chalcopyrite MgSnAs2 (I-42d), Mg vacancy, in the growth that favours it most by r2SCAN+rVV10 with HSE06 band edges (remark: further charges may be stable) → formation energy with Fermi level in mid gap 1.98 eV
GaIn7P8 (No. 216), P_Ga defect, in the growth limit that most favours this defect by r2SCAN+rVV10 with HSE06 band edges (remark: further charges may be stable) → formation energy with Fermi level in mid gap 1.59 eV
TbSF (No. 129), N_S defect, in the growth limit that most favours this defect by r2SCAN with HSE06 band edges → formation energy with Fermi level in mid gap 2.22 eV
Ti3O3N2 (No. 63), Tm_Ti defect, 4c site at fractional coordinates (0, 0.2, 0.25), chemical potentials from the compound's predicted decomposition products by r2SCAN with HSE06 band edges → formation energy with Fermi level in mid gap 2.18 eV
gittinsite (ZrCaSi2O7), H_i defect, in the growth limit that most favours this defect by r2SCAN with HSE06 band edges (remark: further charges may be stable) → formation energy with Fermi level in mid gap 0.98 eV
CuAu-I ordered GaInAs2 (No. 115), Sn_In defect, in the growth limit that most favours this defect by r2SCAN+rVV10 with HSE06 band edges → formation energy with Fermi level in mid gap -0.11 eV
Zn2Cu2Ca3As4 (No. 164), Zn_Cu defect, in the growth limit that most favours this defect by r2SCAN with HSE06 band edges → formation energy with Fermi level in mid gap 0.84 eV
AuLaBaTeSe2 (No. 63), Vac_La defect, in the growth limit that most favours this defect by r2SCAN+rVV10 with HSE06 band edges (remark: further charges may be stable) → formation energy with Fermi level in mid gap 1.17 eV